Simulation summary

NEt3 adsorbed on amorphous SiO2 with 4.1 OH per nm², associative (non-dissociative) adsorption at 0.69 nm⁻² / ωB97M-V//r2SCAN+rVV10 (remark: the same calculation in r2SCAN+rVV10 missed its lab check; one small patch, and a learned potential made the glass; the surface is metastable, as it has a lower form; at best metastable, as a reacted form is lower in r2SCAN+rVV10) / adsorbate binding energy E_b (more negative = stronger binding): -0.98 eV